{"compound": "Cu(111) (clean surface)", "system": "bis(ethylcyclopentadienyl)ruthenium adsorbed on a full inhibitor layer of imidazole (bound by imidazole → C3H3N2* + ½ H2; 6.1 per nm²), surface cell area 1.48 nm², p = 10 Pa", "method": "transition-state theory on optB88-vdW//r2SCAN+rVV10", "remark": "not checked against measurements; with estimated vibrations", "base-10 logarithm of the equilibrium fractional coverage of the intact adsorbate at 250 °C, without reactions": -7.1}
{"compound": "clean (100)-oriented TiN surface", "system": "bis(ethylcyclopentadienyl)ruthenium adsorbed on a full inhibitor layer of benzaldehyde (bound by benzaldehyde → benzaldehyde*; 2.2 per nm²), surface cell area 1.78 nm²", "method": "transition-state theory on optB88-vdW//r2SCAN+rVV10", "remark": "not checked against measurements; with estimated vibrations", "Arrhenius E_des for intact molecular desorption at 250 °C [eV]": 0.95, "log10 k_des (k_des in s⁻¹) for desorption of the intact molecule at 150 °C": 6.9, "log10 k_des (k_des in s⁻¹) for desorption of the intact molecule at 250 °C": 9.1, "log10 k_des (k_des in s⁻¹) for desorption of the intact molecule at 350 °C": 10.6}
{"compound": "W(110) (clean surface)", "system": "reaction HfI4 → HfI3* + I* at a full inhibitor layer of aniline (bound by aniline → C6H6N* + ½ H2; 2.7 per nm²), surface cell area 1.48 nm², p = 10 Pa", "method": "transition-state theory on optB88-vdW//r2SCAN+rVV10", "remark": "not checked against measurements; a higher saddle may lie on the way; with estimated vibrations", "Arrhenius activation energy at 250 °C, relative to the adsorbed state [eV]": 0.32, "log10 of the surface reaction rate constant relative to the adsorbed state, k in s⁻¹, T = 250 °C": 10.1, "lg(k_rev/s⁻¹), T = 250 °C": 6.6, "log10 of the forward rate per site in s⁻¹ at 250 °C, ignoring the reverse reaction": 3.9}
{"compound": "bare Ru(0001)", "system": "reaction SiH(NMe2)3 → Si(NMe2)3* + H* (SiH(NMe2)3 = tris(dimethylamino)silane) at a full inhibitor layer of butanethiol (bound by BuSH → C4H9S* + ½ H2; 5.7 per nm²), 1.57 nm² cell, gas at 10 Pa", "method": "transition-state theory on rev-vdW-DF2//r2SCAN+rVV10", "remark": "not checked against measurements; from a constrained structure, not a true saddle; the inhibitors move aside, over an unknown barrier; with estimated vibrations", "Arrhenius activation energy at 250 °C, relative to the adsorbed state [eV]": 6.12, "log10 of the surface reaction rate constant relative to the adsorbed state, k in s⁻¹, T = 250 °C": -48.6, "log10 of the reaction probability per surface collision at 250 °C": -63.6}
{"compound": "a-HfO2 (6.7 OH/nm²)", "system": "reaction O-H* + Hf(NEtMe)4 → O-Hf(NEtMe)3* + HNEtMe (Hf(NEtMe)4 = tetrakis(ethylmethylamido)hafnium) at a full inhibitor layer of (dimethylamino)trimethylsilane (bound by SiMe3(NMe2) + H* → SiC3H9* + C2H7N; 2.5 per nm²), less one molecule per cell,, surface cell area 1.19 nm², p = 10 Pa", "method": "transition-state theory on HSE06-D3(BJ)//r2SCAN+rVV10", "remark": "not checked against measurements; from a constrained structure, not a true saddle; one patch of a glass that a learned potential made; the top may be a constrained point on the way into the layer; with estimated vibrations", "lg(k_rev/s⁻¹), T = 250 °C": 3.2}
{"compound": "a-SiO2 (4.1 OH/nm²)", "system": "reaction O-[C3H9Si]* + Si(OH)(OtBu)3 → O-Si(OtBu)3* + [C3H9Si]OH (Si(OH)(OtBu)3 = tris(tert-butoxy)(hydroxy)silane) at a full inhibitor layer of (dimethylamino)trimethylsilane (bound by SiMe3(NMe2) + H* → SiC3H9* + C2H7N; 2.8 per nm²), less one molecule per cell,, surface cell area 1.45 nm², p = 10 Pa", "method": "transition-state theory on optB88-vdW//r2SCAN+rVV10", "remark": "not checked against measurements; a higher saddle may lie on the way; one patch of a glass that a learned potential made; the slab has a lower form; with estimated vibrations", "base-10 logarithm of the per-site net rate in s⁻¹ at 150 °C, assuming no competing reactions": -29.5, "base-10 logarithm of the per-site net rate in s⁻¹ at 250 °C, assuming no competing reactions": -24.6, "base-10 logarithm of the per-site net rate in s⁻¹ at 350 °C, assuming no competing reactions": -21.2}